Computed values

the second transition state in the aqueous cleavage of the In-O bond of In(OH)2(H2O)-OZn(OH)(H2O)2 (a cluster model of an oxide of In, Ga, Zn or Sn, such as IGZO or ITO) by F⁻ (3 further explicit waters, etchant at 1 mol/L, a path on which the metal first binds the new group; at this point: 2 H transfers) was studied in ωB97M-V/SMD//B3LYP-D4, where its In–O(leaving group) Wiberg bond index equals 0.23, its IAO atomic charge at the In centre equals 1.57 e and its charge of the departing O atom in the intrinsic atomic orbital basis equals -0.85 e.

Within r²SCAN ΔSCF, a Ga atom (neighbours O at 1.93, 1.97, 1.98, 2.02 and 2.19 Å; H at 1.67 Å; nearest metal Ga at 2.81 Å; 1.67 Å from the defect) at interstitial H (charge -1; as H on metal; nearest metals Ga at 1.7 Å, Zn at 1.8 Å, Ga at 2.2 Å, Zn at 3.0 Å and Ga at 3.1 Å) in amorphous gallium zinc oxide with an atomic Ga:Zn ratio of 2:1 (remark: not checked against measurements; a learned potential made the glass; usually not the lowest form at this charge; without the cell's charged background, about 0.2 eV higher per unit of positive charge) is found to have a Ga 2p XPS binding energy shift vs. the mean over Ga atoms in the defect-free film of -1.00 eV.

Within HSE06 on r²SCAN+rVV10 geometries, t-HfO2 (space group P42/nmc) with 3.12% Sr on cation sites, 1.56% compensating V_O and 1.56% uncompensated V_O, each per O site (stress-free, one quasi-random Hf31SrO62 cell) (remark: not checked against measurements; the tetragonal cell is distorted, and is tetragonal only on average) is found to have a theoretical VBM–CBM gap (counting any defect levels) of 2.62 eV.

The recoil ejection of Au from the surface of adsorbate-free Au(100) (kick along the outward normal to the Au atom, which has 8 Au-Au bonds to the surface and is outermost, 1.35 nm² cell at 0 K) was studied in r²SCAN molecular dynamics (remark: not checked against measurements), where its estimated final outward KE of ejected Au following a recoil of 4.465 eV equals 0.13 eV and its estimated final outward KE of ejected Au following a recoil of 5.826 eV equals 1.63 eV.

Within HSE06, the zirconium–carbon complex (Zr_Al–C_Al) in α-aluminium oxide (charge +1, spin 1/2, about C3 symmetry, nucleus: Zr with 6 O at 2.00 to 2.10 Å, part of the defect, 3.07 Å from the atom with the most spin) (remark: this charge is never the stable one) is found to have a ⁹¹Zr quadrupole coupling constant CQ of -24.3 MHz, a η_EFG of 0.00, a net spin within the atom's Voronoi cell of 0.007 electrons and an integrated d spin density inside the atomic PAW sphere of 0.002 electrons.

W(CO)6 adsorbed on bare Pd(111) (coverage 0.95 per nm², reacted: split into WC5O5 (on Pd) and CO (on Pd), 1 W-C bond opened) was studied in rev-vdW-DF2 (remark: the same calculation in r2SCAN+rVV10 missed its lab check; other products may be lower), where its reaction energy for chemisorption from the gas, with reaction at the surface (negative = exothermic) equals -3.55 eV.

An iridium interstitial defect (Ir_i) in zinc-blende gallium(III) arsenide (charge +2, spin 1/2, about Cs symmetry, nucleus: Ga with 4 As at 2.46 to 2.47 Å, 4.14 Å from the atom with the most spin) was studied in PBEsol on HSE06 geometries (remark: rough, as it's sensitive to the k-mesh; the isotropic part lacks core polarization), where its isotropic hf interaction constant a of ⁶⁹Ga equals 103 MHz and its Ga-69 dipolar hyperfine constant A_dip (A∥ = A_iso + 2A_dip) equals 5.50 MHz.

a shorted capacitor of polar (Pca21) Hf0.5Zr0.5O2 (001) between W(110) electrodes (8 cation planes thick, ordered alloy, bcc W strained to fit the film, abrupt single-domain model, polarization counted from cubic fluorite, with Zr in place of all the outermost cations at its top interface, polarized toward the top interface) was studied in r²SCAN+rVV10 (remark: not checked against measurements), where its P⊥(mid-film)/P⊥(bulk) equals 108 %.

Within HSE06-D3(BJ)//r²SCAN+rVV10, the reaction O-Sn(iPr)(NMe2)2* + H2O → O-Sn(iPr)(NMe2)(OH)* + HNMe2 (co-reactant's ligand exchange; following O-H* + Sn(iPr)(NMe2)3 → O-Sn(iPr)(NMe2)2* + HNMe2; the grafted Sn is bonded to one O of the surface) on hydroxylated α-cristobalite SiO2(101) (single silanols, 4.9 OH/nm²) (1.63 nm² cell) is found to have a vacuum-aligned lowest empty level of the slab after reaction and purge of any gaseous product of -1.64 eV.

Within transition-state theory on RPBE with r²SCAN+rVV10's prefactor, a single Ag adatom at a close-packed step of Al(100) (remark: the same calculation in r2SCAN+rVV10 missed its lab check on barriers; the prefactor is assumed, and may be tenfold off) is found to have a step-down rate per path via exchange with a step-edge atom at 25 °C of 3.4 s⁻¹, a step-down rate per path via exchange with a step-edge atom at 100 °C of 850 s⁻¹, a step-down rate per path via exchange with a step-edge atom at 250 °C of 460000 s⁻¹ and a step-down rate per path via exchange with a step-edge atom at 400 °C of 1.5e+07 s⁻¹.

Within HSE06, La on Hf's site next to Mg on Hf's site in HfZrO4 (Pc) (an ordered alloy, in its lowest form at each charge) (remark: the pair may not be bound; not checked against measurements) is found to have a lowest eigenvalue of the elastic dipole tensor in charge state -3, with the Fermi level at the VBM (positive for lattice expansion) of 12.2 eV, an intermediate principal value of the elastic dipole tensor (positive = expansive) for charge state -3, Fermi level at the VBM of 24.2 eV and a largest principal value of the elastic dipole tensor in charge state -3 with the Fermi level at the VBM (positive for lattice expansion) of 31.1 eV.

Within transition-state theory on ωB97M-V//r²SCAN+rVV10 with a CCSD(T) cluster correction, the reaction Si-H* + SiH3(NiPr2) → Si-SiH3* + HNiPr2 (ligand exchange on a hydrogen-ended surface) on Si(110), with one H on each top Si atom (1.25 nm² cell) (remark: not checked against measurements) is found to have a base-10 logarithm of the rate constant (s⁻¹) at 100 °C, with the adsorbed state as the initial state of -6.1, a base-10 logarithm of the rate constant (s⁻¹) at 200 °C, with the adsorbed state as the initial state of -2.2, a base-10 logarithm of the rate constant (s⁻¹) at 300 °C, with the adsorbed state as the initial state of 0.2 and a base-10 logarithm of the rate constant (s⁻¹) at 400 °C, with the adsorbed state as the initial state of 2.0.

Within PBEsol on HSE06 geometries, the carbon–carbon complex (C_O–C_O) in o-hafnium dioxide (Pca21, #29) (charge -1, spin 1/2, on the O site with 4 Hf at a mean 2.18 Å and the O site with 4 Hf at a mean 2.18 Å, about C1 symmetry, nucleus: Hf with 6 O at 2.04 to 2.26 Å and 1 C at 2.45 Å, 3.55 Å from the atom with the most spin, mean of 2 alike) (remark: hardly checked against measurements for such a metal; the electron may be partly the host's own; the orbital term is left out, and may be large; the isotropic part lacks core polarization) is found to have an isotropic component of the ¹⁷⁷Hf hyperfine tensor of 78.5 MHz and a dipolar ¹⁷⁷Hf hyperfine coupling constant T (A∥ = a_iso + 2T) of 5.69 MHz.

Al solute at the Rh(111)∥BLG coincidence-lattice interface (one solute atom per 0.81 nm², matched at 13:16 surface cells, rotated by 13.9°, graphene strained by -1.6% and -1.6%) was studied in RPBE+D4 (remark: not checked against measurements; an idealized interface, with no sites tried inside the graphene; its dispersion energy is unsure; its electronic state is unsure), where its impurity segregation energy from substitutional solution in bulk rhodium, energetically most favourable site (negative if bound) equals -0.32 eV.

Within PBEsol ΔSCF on HSE06 geometries, an N atom (bonded to 4 Si at 1.78 to 1.95 Å; 3.5 Å from the defect's centre; 3.5 Å into the amorphous Si3N4 from the interface at the metal face (0001) of Al0.25Ga0.75N) at an N vacancy (charge +3; 5.3 Å into the amorphous Si3N4 from the interface at the N face (000-1) of Al0.25Ga0.75N) in a stack of Si3N4 on polar-face Al0.25Ga0.75N (remark: atoms' shifts narrowly missed their lab check; one small model of the interface; includes a wider rearrangement of the stack; atoms move off their sites) is found to have a ΔEB(N 1s) relative to the same atom in the defect-free system of 2.40 eV, a ΔEB^initial(N 1s) vs. the same atom without the defect of 2.44 eV and a final-state relaxation contribution to the N 1s BE shift vs. the same atom with no defect of -0.04 eV.

Within r²SCAN, trimolybdenum silicide (Mo3Si) (Pm-3n, #223) (Cr3Si-type structure, in shear on (001) along [110], other stresses relaxed) is found to have a deformation energy (21% strain in shear) of 220.8 meV per atom, a deformation energy (24.5% strain in shear) of 289.5 meV per atom, a deformation energy (28% strain in shear) of 361.0 meV per atom, a deformation energy (31.5% strain in shear) of 432.3 meV per atom and a deformation energy (35% strain in shear) of 501.1 meV per atom.

A kink in the B step (close-packed, with a triangular microfacet) on the (111) surface of Co (Fm-3m) (unreconstructed, from the vicinal (13 15 7) surface with kinks 8.6 Å apart and terraces 7.1 Å wide, for the Co atom with 10 neighbours within 2.94 Å) was studied in PBEsol, where its atomic shift from the bulk-truncated position perpendicular to the vicinal plane (positive toward the vacuum) equals 0.01 Å, its average change from bulk in the lengths of bonds to neighboring atoms equals -0.5 %, its εd − EF (occupied states only) equals -2.14 eV and its site-resolved magnetic moment equals 1.65 Bohr magnetons.

The carbon–aluminum complex (C_O–Al_Zr) in baddeleyite (zirconium oxide) (charge 0, spin 1/2, on the O site with 3 Zr at a mean 2.09 Å, about C1 symmetry, nucleus: Zr with 7 O at 2.03 to 2.34 Å, 3.31 Å from the atom with the most spin) was studied in PBEsol on HSE06 geometries (remark: this charge is never the stable one; the isotropic part lacks core polarization), where its axial hyperfine parameter b of ⁹¹Zr (defined by A∥ = a + 2b) equals -1.77 MHz.

WCl6* + BH2* → WCl5* + BH2Cl* on W(110) was studied in RPBE//rev-vdW-DF2 (remark: only an estimate, as no saddle converged; further bonds break past the saddle), where its transition-state energy relative to the separately adsorbed reactants equals 0.03 eV.

Within PBEsol on r²SCAN geometries, Sb at an Ta site in a-Ta40W35Si25 (mean over sites) (remark: not checked against measurements; a learned potential made the glass; only 1 site gave a value; sites were chosen for an easy hop of the host's atom) is found to have a binding energy to a neighboring Ta vacancy (positive = attractive) of 0.65 eV, a jump barrier into an adjacent tantalum vacancy of 0.05 eV and a vacancy-mechanism activation energy referenced to Ta self-diffusion, ΔEm − Eb with Eb positive for attraction of -1.01 eV.

Within ωB97X-D3(BJ), the transition state of the gas-phase protolysis AlH(C2H5)2 + H2 → AlH2(C2H5) + C2H6 (singlet path) is found to have a breaking Al–C bond length of 2.13 Å, an Al-C Mayer bond order (breaking bond) of 0.65, a H–H distance of the bond being broken of 1.04 Å, a Mayer bond order (MBO) of the H–H bond being broken of 0.41, a forming Al–H bond length of 1.76 Å and a Mayer bond order of the developing aluminum–hydrogen bond of 0.47.

an extra O atom in amorphous ZrB2 (in one cell, at the highest saddle of the easiest endless path, with nearby atoms B 1.42, Zr 2.08, Zr 2.09, Zr 2.65 Å away, without zero-point energy) was studied in r²SCAN (remark: not checked against measurements; a cell of the glass isn't fully settled; the settled glass's own saddles weren't calculated, which makes the barrier unsure; for H in metallic glasses such barriers are mostly above the measured ones; a learned potential made the glass), where its Ea per atom for permeation from triplet O2(g) equals -1.01 eV and its diffusion activation energy equals 3.02 eV.

Within r²SCAN, a fluorine interstitial defect (F_i) in zircon-type ZrSiO4 (in the lowest form on its migration path) (remark: a rival form or path lies close; not checked against measurements) is found to have a relaxation volume for q = +1, EF at the VBM of 8.1 Å3 and a relaxation volume in charge state +1 with the Fermi level at the conduction band minimum of 12.6 Å3.

Within ωB97X-D3(BJ), the reaction of Hf(OH)Cl3 with H2O to form Hf(OH)2Cl2 and HCl in the gas phase is found to have a Hf–Cl interatomic distance for the bond that reacts in the first reactant of 2.33 Å, a first-reactant Mayer bond order for the Hf–Cl bond that undergoes reaction of 1.11, a q_Hirshfeld(Hf) in the first reactant of 0.72 e, a H–O bond length (reacting bond, second reactant) of 0.96 Å and a Mayer bond order of the reacting H-O bond in the second reactant of 1.00.

TiO2 (I41/amd) (anatase structure, in tension along [001], other stresses relaxed) was studied in RPBE, where its σ_true at 15% tensile strain equals 12.3 GPa.

Cl trapped at a vacancy of Al in Ti2AlC (P63/mmc) (Cl next to 6 Ti and 6 Al, including the vacancy's formation, Cl taken from HCl with release of H2, removed Al referred to the pure element) was studied in PBEsol on rescaled r²SCAN geometries (remark: not checked against measurements), where its solution energy without ZPE correction equals 0.95 eV and its solution energy including r2SCAN zero-point energy equals 0.93 eV.

SiHF2-SiH3 + H2O2 + F⁻ in water, oxidation at the Si-Si bond (cluster model of silicon) (3 further explicit waters, etchant at 1 mol/L, its parts already together, multistep oxidation) was studied in PBE0-D3(BJ)/SMD//B3LYP-D4 (remark: this method missed its lab check; the change with temperature is unreliable), where its log10 of the Eyring rate constant per bond (s⁻¹) at 80 °C and 1 M preassociated etchant equals 6.0.

the aqueous cleavage of the Ge-Ge bond of Ge(OH)3-GeH3 (a cluster model of germanium) by F⁻ with NH4⁺ (3 further explicit waters, etchant at 1 mol/L, its parts already together, associative path) was studied in PBE0-D3(BJ)/SMD//B3LYP-D4 (remark: this method missed its lab check), where its free energy of the pre-reaction complex with respect to the isolated reactants at 25 °C equals 19.0 kJ/mol, its G_rel of the 1st TS (forming Ge–F bond, 25 °C, zero at separated reactants) equals 35.2 kJ/mol, its ΔG(INT1, adduct) at 25 °C relative to separated reactants equals 31.7 kJ/mol, its free energy of the Ge–Ge cleavage transition state TS2 at 25 °C relative to the reactants at infinite separation equals 127.4 kJ/mol, its Gibbs free energy of the second intermediate (bond cleaved, new group on the central atom) relative to the separated reactants at 25 °C equals 119.7 kJ/mol and its ΔG(separated reactants → H-transfer TS3) at 25 °C equals 125.7 kJ/mol.

the reaction Mo(PhMe)2* → Mo(cyclo[C(CH2)CHCHCHCHCH])(PhMe)* + H* on Mo(110) precovered with 9.1 O per nm² (1.75 nm² cell) was studied in harmonic transition-state theory on optB88-vdW//rev-vdW-DF2 (remark: the same calculation in rev-vdW-DF2 missed its lab check on clean surfaces' barriers; the barrier may be too high, as the path starts above the reactants' lowest state; the layer rearranges into a higher form than its reference, and a lower one may exist; any barrier to entering the layer is left out), where its log10 of the unblocked reaction probability per gas-surface encounter at 300 °C (no blocking by the layer) equals -0.9.

volume diffusion of aluminum in ruthenium was studied in RPBE (remark: the same calculation in r2SCAN missed its lab check), where its ΔE_sub of Al relative to the most stable Al state there equals 0.00 eV and its excess energy of the Al_Ru–V_Ru defect complex over the most favorable Al state there equals 2.46 eV.

Within r²SCAN, nitrogen interstitial migration in molybdenum phosphide (MoP) (P-6m2, #187) (at the highest saddle for diffusion within the (001) plane, N next to 1 P and 2 Mo) is found to have a partial charge on nitrogen from Bader analysis of -1.56 e and a V_Bader(N) of 9.3 Å3.

The removal of one surface atom as GeF(g) on H-terminated Ge(100)-(2×1), one H per dimer atom, after substituting F for 4.7 H per nm² (1.28 nm² cell) was studied in HSE06//r²SCAN+rVV10 (remark: not checked against measurements; an upper bound), where its E_removal (easiest site found, any ligands from the surface) equals 4.33 eV.